First-principles data

When AuIr2S4 (Fd-3m) is calculated with DFT-r2SCAN, the nearest neighbours (Ir–S) is 2.37 Å and the nearest neighbours (Au–S) is 2.45 Å. When FeF3·9H2O (R3) is calculated with r2SCAN+U+rVV10, the nearest neighbours (O–H) is 0.99 Å, the nearest neighbours (H–F) is 1.53 Å and the nearest neighbours (Fe–O) is 2.00 Å. We ran DFT-r2SCAN on La2NiGe (Pnma) and found that its nearest neighbours (Ni–Ge) is 2.53 Å and its nearest neighbours (La–Ni) is 2.77 Å. When WTeS (F-43m) is calculated with DFT-r2SCAN, the nearest neighbours (W–S) is 2.37 Å and the nearest neighbours (W–Te) is 2.85 Å. When Sc2Co5GaSi2 (P4/mbm) is calculated with DFT-r2SCAN, the nearest neighbours (Co–Si) is 2.23 Å, the nearest neighbours (Co–Ga) is 2.55 Å and the nearest neighbours (Sc–Si) is 2.62 Å. We ran DFT-r2SCAN on Zr3IrPt2Zn3 (P-62m) and found that its nearest neighbours (Ir–Zn) is 2.61 Å, its nearest neighbours (Pt–Zn) is 2.66 Å and its nearest neighbours (Zr–Ir) is 2.81 Å. We ran DFT-r2SCAN on NiZnSi (Pnma) and found that its nearest neighbours (Ni–Si) is 2.29 Å and its nearest neighbours (Ni–Zn) is 2.48 Å. We ran DFT-r2SCAN on Ca4Zn2N (I41/amd) and found that its nearest neighbours (Ca–N) is 2.36 Å and its nearest neighbours (Zn–Zn) is 2.98 Å. When Gd4NS3Cl3 (P63mc) is calculated with DFT-r2SCAN, the nearest neighbours (Gd–N) is 2.21 Å, the nearest neighbours (Gd–S) is 2.72 Å and the nearest neighbours (Gd–Cl) is 2.84 Å. We ran DFT-r2SCAN on CaYNb2O7 (Imma) and found that its nearest neighbours (Nb–O) is 1.98 Å, its nearest neighbours (Y–O) is 2.23 Å and its nearest neighbours (Ca–O) is 2.26 Å. When BaZn2(PO4)2 (P21/c) is calculated with DFT-r2SCAN, the nearest neighbours (P–O) is 1.53 Å, the nearest neighbours (Zn–O) is 1.91 Å and the nearest neighbours (Ba–O) is 2.71 Å. We ran DFT-r2SCAN on NpPtSb (F-43m) and found that its nearest neighbours (Np–Pt) is 2.90 Å and its nearest neighbours (Pt–Sb) is 2.90 Å. When Nb4VGa3 (I4/mcm) is calculated with DFT-r2SCAN, the nearest neighbours (Ga–Ga) is 2.50 Å, the nearest neighbours (V–V) is 2.50 Å, the nearest neighbours (V–Ga) is 2.60 Å and the nearest neighbours (Nb–Ga) is 2.71 Å. We ran r2SCAN+rVV10 on Na4HgAs2 (R-3m) and found that its nearest neighbours (Hg–As) is 2.48 Å and its nearest neighbours (Na–As) is 2.95 Å. We ran DFT-r2SCAN on Rh6PtCu (C2/m) and found that its nearest neighbours (Rh–Cu) is 2.63 Å, its nearest neighbours (Rh–Rh) is 2.64 Å and its nearest neighbours (Rh–Pt) is 2.68 Å. When CuNiTe (F-43m) is calculated with DFT-r2SCAN, the nearest neighbours (Cu–Ni) is 2.52 Å and the nearest neighbours (Ni–Te) is 2.52 Å. We ran DFT-r2SCAN on CeO(SeO4) (C2/c) and found that its nearest neighbours (Se–O) is 1.63 Å and its nearest neighbours (Ce–O) is 2.07 Å. When KNb2Cl11 (P-1) is calculated with r2SCAN+rVV10, the nearest neighbours (Nb–Cl) is 2.26 Å and the nearest neighbours (K–Cl) is 3.16 Å. When Eu(H2PO4)2 (P1) is calculated with r2SCAN+rVV10, the nearest neighbours (H–O) is 0.98 Å, the nearest neighbours (P–O) is 1.50 Å and the nearest neighbours (Eu–O) is 2.49 Å. When LaRhGeSi (P21/m) is calculated with DFT-r2SCAN, the nearest neighbours (Rh–Si) is 2.35 Å, the nearest neighbours (Rh–Ge) is 2.55 Å and the nearest neighbours (La–Si) is 3.09 Å. When Ba10MnRu4O20 (I4/mmm) is calculated with r2SCAN+U, the nearest neighbours (Mn–O) is 1.98 Å, the nearest neighbours (Ru–O) is 1.98 Å and the nearest neighbours (Ba–O) is 2.62 Å. We ran DFT-r2SCAN on Mn2Pt9Ga (P4/mmm) and found that its nearest neighbours (Pt–Ga) is 2.76 Å, its nearest neighbours (Pt–Pt) is 2.76 Å and its nearest neighbours (Mn–Pt) is 2.77 Å. We ran DFT-r2SCAN on Sc3Cu2 (P4/mbm) and found that its nearest neighbours (Cu–Cu) is 2.65 Å and its nearest neighbours (Sc–Cu) is 2.77 Å. We ran DFT-r2SCAN on AuAs2 (Pa-3) and found that its nearest neighbours (As–As) is 2.44 Å and its nearest neighbours (Au–As) is 2.62 Å. When Ca5Ag4Au (P4/mmm) is calculated with DFT-r2SCAN, the nearest neighbours (Ca–Au) is 3.13 Å and the nearest neighbours (Ca–Ag) is 3.18 Å. When CePuCl6 (P-6) is calculated with r2SCAN+U, the nearest neighbours (Pu–Cl) is 2.91 Å and the nearest neighbours (Ce–Cl) is 2.92 Å. When V3MnPd12 (P4/mmm) is calculated with DFT-r2SCAN, the nearest neighbours (V–Pd) is 2.67 Å, the nearest neighbours (Mn–Pd) is 2.73 Å and the nearest neighbours (Pd–Pd) is 2.73 Å. We ran DFT-r2SCAN on Zr4NbAl3 (P4/mmm) and found that its nearest neighbours (Zr–Al) is 2.94 Å and its nearest neighbours (Zr–Nb) is 2.94 Å. We ran r2SCAN+rVV10 on C13H18ClNO2S (P-1) and found that its nearest neighbours (H–N) is 1.02 Å, its nearest neighbours (C–H) is 1.08 Å, its nearest neighbours (C–C) is 1.38 Å, its nearest neighbours (O–S) is 1.44 Å and its nearest neighbours (C–Cl) is 1.82 Å. We ran r2SCAN+rVV10 on C17H9ClO3 (P-1) and found that its nearest neighbours (C–H) is 1.08 Å, its nearest neighbours (C–O) is 1.21 Å, its nearest neighbours (C–C) is 1.35 Å and its nearest neighbours (C–Cl) is 1.72 Å. We ran DFT-r2SCAN on ScIr3B3 (P63/m) and found that its nearest neighbours (Ir–B) is 2.11 Å and its nearest neighbours (Sc–B) is 2.56 Å. When LuRuB4 (Pbam) is calculated with DFT-r2SCAN, the nearest neighbours (B–B) is 1.72 Å, the nearest neighbours (Ru–B) is 2.23 Å and the nearest neighbours (Lu–B) is 2.59 Å.